With HSE06 hybrid DFT, we obtain for a neutral Zr interstitial in Zr3V2Ge3 (P63/mcm) (32-atom cell, from the pure elements) (remark: doubtful: it includes the strain energy of another functional's geometry) a formation energy of 3.81 eV.
With HSE06 hybrid DFT, we obtain for Sb at the Sn position (site 2 of 5) in Sn5Ge8Si (Cm) (substituted fraction x = 1/15) a substitution energy of 0.45 eV.
Calculations on In at the Al position in ZrRhAl2 (P4/mmm) (substituted fraction x = 1/16) with HSE06 hybrid DFT yield a substitution energy of 1.08 eV.
Calculations on neutral antisite Zn on the Ti sublattice in TiCu3Zn4 (P4/mmm) (periodic cell with 32 atoms) with r2SCAN meta-GGA yield a density of states within about 0.4 eV of the Fermi level of 0.397 states/eV per atom.
With TM, we obtain for TiMoS3Se (R3m) a density of states within about 0.4 eV of the Fermi level of 0.327 states/eV per atom.
With HSE06 hybrid DFT, we obtain for ZrSc2Pt3Zn3 (Amm2) a computed band gap of 0.00 eV.
With HISS, we obtain for Co4Pd3Mn2 (C2/m) a magnetic moment of 1.85 μB per atom.
Calculations on neutral antisite Al on the Ag sublattice (next to 5 Ag and 7 Al) in Ag3Al5 (P2/m) (Ag-rich environment, 32 atoms per supercell) with GGA-PBEsol yield a formation energy of 0.44 eV.
With EAM (force field), we obtain for Pt2AuCu (R-3m) (remark: without LO-TO splitting) a highest zone-center phonon of 230 cm⁻¹.
Calculations on a 2D form of MgSnGe2O6 (R3) (number of layers: 1) with DFT-LDA yield a formation energy of -1.92 eV per atom.
Calculations on Ti3TaSn2 (P-3m1) with TASK yield a density of states within about 0.4 eV of the Fermi level of 0.698 states/eV per atom.
Calculations on Sc3Pd2In3 (P-62m) with GGA-PBEsol (remark: without LO-TO splitting) yield a highest zone-center phonon of 219 cm⁻¹.
With HSE06 hybrid DFT, we obtain for Si at the P position (10-fold site) in Cs3RbCu2P2 (Pm) (substituted fraction x = 1/8) a lattice constant a of 6.349 Å, a lattice constant b of 6.387 Å, a lattice constant c of 6.999 Å, a mean distance from the doped site to its 2 nearest neighbours of 2.322 Å and a change in volume per atom of 1.424 %.
With GGA-PBEsol, we obtain for the (100) surface of Ti2RuSi2 (P4/mbm) (slab thickness = 12.3 Å) a density of states within about 0.2 eV of the Fermi level of 0.706 states/eV per atom.
Calculations on a (101) thin film of BaCaAsF (slab thickness of about 8 Å, indexed in the ordered cell, Ca atoms nearest the surface replaced with Cd) with HSE06 hybrid DFT yield a computed band gap of 1.89 eV.
With r2SCAN meta-GGA, we obtain for TaPd (P4/mmm) a lattice constant a of 2.798 Å, a lattice constant c of 4.098 Å, a density of 14.87 g/cm³, a mean distance to the nearest neighbour of 2.798 Å and a shortest distance between two atoms of 2.798 Å.
Calculations on the neutral Te vacancy (site 3 of 4) in Cd2HgSeTe2 (P3m1) (36-atom supercell, elemental reference states) with HSE06 hybrid DFT (remark: doubtful: it includes the strain energy of another functional's geometry) yield a formation energy of 1.51 eV.
Calculations on NaO2Br (P21/c) with HISS yield a computed band gap of 4.57 eV.
With rVV10, we obtain for B substituting for Se in β-GaSe (P63/mmc) (1 in 16) a substitution energy of 3.79 eV.
With HSE06 hybrid DFT, we obtain for YTaN2 (P63/mmc) (remark: doubtful: it includes the strain energy of another functional's geometry) a formation energy of -1.56 eV per atom.
With rVV10, we obtain for neutral antisite Se on the S sublattice (site 2 of 2) in Hf4S2Se5Te (P3m1) (48-atom supercell, elemental reference states) a formation energy of 0.61 eV.
Calculations on neutral antisite Sn on the S sublattice (site 8 of 8) in Hf2TiSnS8 (P3m1) (36-atom supercell, elemental reference states) with rVV10 yield a formation energy of 3.63 eV.
With r2SCAN meta-GGA, we obtain for Ta6NbMo (Cmmm) a density of states within about 0.4 eV of the Fermi level of 1.198 states/eV per atom.
Calculations on the (001) surface of TiCuSb (I4/mmm) (slab thickness = 6.7 Å) with WC (remark: doubtful: it includes the strain energy of another functional's geometry) yield a surface energy of 0.94 J/m².